{"compound": "NH3(aq) + In(OH)2(OIn(OH)2(H2O))(H2O)(aq) → In(OH)2(NH2)(H2O)(aq) + In(OH)3(H2O)(aq)", "system": "in pure water, 1 M undissociated molecules, continuum solvation only", "method": "PBE0-D3(BJ)/SMD//B3LYP-D4", "remark": "checked against only a few measurements", "Gibbs energy of reaction at 25 °C [kJ/mol]": -2.0}
{"compound": "solution-phase reaction HF + GeF2(GeH3)2 → GeF3(GeH3) + GeH4 (solvent: water)", "system": "in pure water, 1 M undissociated molecules, continuum solvation only", "method": "DLPNO-CCSD(T)/CBS//B3LYP-D4 plus ωB97M-V/SMD solvation", "remark": "checked against only a few measurements; the continuum hydrates HF too weakly", "Gibbs energy of reaction at 25 °C [kJ/mol]": -35.2}
{"compound": "solution-phase reaction HCl + Ge(OH)3(OSiH3) → SiH3(OH) + GeCl(OH)3 (solvent: water)", "system": "in pure water, 1 M undissociated molecules, continuum solvation only", "method": "DLPNO-CCSD(T)/CBS//B3LYP-D4 plus ωB97M-V/SMD solvation", "remark": "checked against only a few measurements", "Gibbs energy of reaction at 25 °C [kJ/mol]": -23.5}
{"compound": "solution-phase reaction H2O2 + SiH2(GeH3)2 → H2O + SiH2(GeH3)(OGeH3) (solvent: water)", "system": "in pure water, 1 M undissociated molecules, continuum solvation only", "method": "PBE0-D3(BJ)/SMD//B3LYP-D4", "remark": "checked against only a few measurements", "Gibbs energy of reaction at 25 °C [kJ/mol]": -396.6}
{"compound": "the aqueous reaction HOOCCOOH + Ga(OH)2(NHGa(OH)2(H2O))(H2O) → Ga(OH)2(OC(O)(C(O)(OH)))(H2O) + Ga(OH)2(NH2)(H2O)", "system": "undissociated molecules at 1 mol/L in pure water, no explicit solvent", "method": "DLPNO-CCSD(T)/CBS//B3LYP-D4 plus ωB97M-V/SMD solvation", "remark": "checked against only a few measurements", "Gibbs energy of reaction at 25 °C [kJ/mol]": -36.7}
{"compound": "the aqueous reaction H2O2 + Sn(OH)2(CH3)(OSn(OH)2(CH3)) → Sn(OH)3(CH3) + Sn(OH)2(CH3)(OOH)", "system": "undissociated molecules at 1 mol/L in pure water, no explicit solvent", "method": "LC-ωPBE-D3(BJ)/SMD//B3LYP-D4", "remark": "checked against only a few measurements", "Gibbs energy of reaction at 25 °C [kJ/mol]": -0.4}
{"compound": "aqueous-phase reaction between SiF3(NHSiH3) and H3PO4 giving SiF3(OP(O)(OH)2) and SiH3(NH2)", "system": "in pure water, 1 M undissociated molecules, continuum solvation only", "method": "DLPNO-CCSD(T)/CBS//B3LYP-D4 plus ωB97M-V/SMD solvation", "remark": "checked against only a few measurements", "Gibbs energy of reaction at 25 °C [kJ/mol]": -8.1}
{"compound": "aqueous NH2OH + Ti(OH)3(NHTi(OH)3) reaction that gives Ti(OH)3(ONH2) + Ti(OH)3(NH2)", "system": "in pure water, 1 M undissociated molecules, continuum solvation only", "method": "LC-ωPBE-D3(BJ)/SMD//B3LYP-D4", "remark": "checked against only a few measurements", "Gibbs energy of reaction at 25 °C [kJ/mol]": -102.0}
{"compound": "the aqueous reaction H2O2 + Sn(OH)3(OGa(OH)2(H2O)) → Sn(OH)3(OOH) + Ga(OH)3(H2O)", "system": "undissociated molecules at 1 mol/L in pure water, no explicit solvent", "method": "ωB97M-V/C-PCM//B3LYP-D4", "remark": "checked against only a few measurements", "Gibbs energy of reaction at 25 °C [kJ/mol]": 23.4}
{"compound": "the aqueous reaction H2O2 + Si(OH)(AsH2)(SiH3)2 → H2O + Si(OH)(AsH2)(SiH3)(OSiH3)", "system": "undissociated molecules at 1 mol/L in pure water, no explicit solvent", "method": "LC-ωPBE-D3(BJ)/SMD//B3LYP-D4", "remark": "checked against only a few measurements", "Gibbs energy of reaction at 25 °C [kJ/mol]": -511.7}
{"compound": "the aqueous reaction H2O2 + GeH(GeH3)2(SiH3) → H2O + GeH(GeH3)(SiH3)(OGeH3)", "system": "undissociated molecules at 1 mol/L in pure water, no explicit solvent", "method": "r2SCAN-D4/SMD//B3LYP-D4", "remark": "checked against only a few measurements", "Gibbs energy of reaction at 25 °C [kJ/mol]": -326.0}
{"compound": "solution-phase reaction PH(O)(OCH2CH3)2 + H2O → CH3CH2OH + PH(O)(OH)(OCH2CH3) (solvent: water)", "system": "in pure water, 1 M undissociated molecules, continuum solvation only", "method": "LC-ωPBE-D3(BJ)/SMD//B3LYP-D4", "remark": "checked against only a few measurements", "Gibbs energy of reaction at 25 °C [kJ/mol]": -2.2}
{"compound": "aqueous reaction SiF3(OSiF3) + H2O → SiF3(OH) + SiF3(OH)", "system": "in pure water, 1 M undissociated molecules, continuum solvation only", "method": "ωB97M-V/SMD//B3LYP-D4", "remark": "checked against only a few measurements", "Gibbs energy of reaction at 25 °C [kJ/mol]": -15.2, "electronic energy of reaction [kJ/mol]": 2.0}
{"compound": "transformation of H3PO4 + GaCl2(SbH2)(H2O) into P(O)(OH)2(OGaCl2(H2O)) + SbH3 with H2O as the solvent", "system": "in pure water, 1 M undissociated molecules, continuum solvation only", "method": "DLPNO-CCSD(T)/CBS//B3LYP-D4 plus ωB97M-V/SMD solvation", "remark": "checked against only a few measurements", "Gibbs energy of reaction at 25 °C [kJ/mol]": -17.2}
{"compound": "HCl(aq) + Al(OH)2(OAlF(OH)(H2O))(H2O)(aq) → AlFCl(OH)(H2O)(aq) + Al(OH)3(H2O)(aq)", "system": "in pure water, 1 M undissociated molecules, continuum solvation only", "method": "ωB97M-V/C-PCM//B3LYP-D4", "remark": "checked against only a few measurements", "Gibbs energy of reaction at 25 °C [kJ/mol]": 15.3}
{"compound": "aqueous-phase reaction between H3PO4 and Si(OH)(OSiH3)3 giving Si(OSiH3)3(OP(O)(OH)2) and H2O", "system": "in pure water, 1 M undissociated molecules, continuum solvation only", "method": "r2SCAN-D4/SMD//B3LYP-D4", "remark": "checked against only a few measurements", "Gibbs energy of reaction at 25 °C [kJ/mol]": 9.1}